Calculated properties

| Crystal | Symmetry | Method | B0 [GPa] |
|---|---|---|---|
| Mn3AuN | P-4m2 | DFT (PBEsol) | 141 |
| MoCo3Si4 | R3 | PET-OMat-S (machine-learned potential) | 184 |
| Zr2NiIn | #123 | HISS | 122 |
| YTiS | #129 | hybrid DFT (HSE06) | 94 |
| ordered Hg0.5Cd0.5SnSb2 | #82 | PET-OMat-S (machine-learned potential) | 37 |
| BClBrI | #11 | PET-OMat-S+D3(BJ) (machine-learned potential) | 6 |
| VMoP2 | #44 | DFT (PBEsol) | 217 |
| LaAgMgGa4 | #123 | DFT (PBEsol) | 67 |
| LaAlBr6 | #225 | PBEsol+SOC | 33 |
| Ba2RhTaO6 | #225 | PET-OMAD-S (machine-learned potential) | 176 |
| CsZnP | #187 | MACE-MPA-0+D3(BJ) (machine-learned potential) | 33 |
| Cd3Zn3S2Te4 | #8 | Stillinger-Weber (force field) | 60 |
| Na4H4TeS3 | #1 | DFT (PBEsol) | 23 |
| ordered Hg0.5Cd0.5Se0.25Te0.75 | #42 | DFT (PBEsol) | 44 |
| TaNbAs2 | Pc | PET-OMAD-S (machine-learned potential) | 166 |
| LaRuAs2 | #166 | DFT (r2SCAN) | 112 |
| Mg2Ge2PN3 | C2 | DFT (PBEsol) | 118 |
| CsHgBiF6 | P3 | DFT (PBEsol) | 58 |
| La3Mg2Ga | #164 | PET-MAD-S 1.6 (machine-learned potential) | 37 |
| ordered Mg0.25Cd0.25Zn0.5S | #8 | MACE-MPA-0 (machine-learned potential) | 61 |
| LaInTe | #129 | DFT (PBEsol) | 53 |
| AuCu5Sn2 | #38 | MACE-MPA-0 (machine-learned potential) | 99 |
| Cd2ZnSeTe2 | I-4m2 | PET-MAD-S 1.6 (machine-learned potential) | 44 |
| SrPtBi2 | #65 | DFT (r2SCAN) | 53 |
| V2AlO | #194 | DFT (PBEsol) | 203 |
| HfTa2Nb3C6 | #123 | PET-MAD-S 1.6 (machine-learned potential) | 247 |
| Ta10CoCu | #12 | MACE-MPA-0 (machine-learned potential) | 194 |
| Zr3Ga5 | #47 | PET-MAD-S 1.6 (machine-learned potential) | 91 |
| CdPb5Se6 | C2/m | PET-OMAD-S (machine-learned potential) | 50 |
| CoCuAl2 | Imm2 | DFT (PBEsol) | 159 |
| MoNbS2Se2 | P-6m2 | rVV10 | 51 |
| Pb2CdSnTe4 | R3m | PET-OMat-S (machine-learned potential) | 33 |